Computed values

formula & space group & functional & average distance from Zn to the nearest atom [angstrom] & average distance from Cd to the nearest atom [angstrom] \\
\hline
Ba4ZnCd3O4Se4 & Pm & PBE & 2.064 & 2.171 \\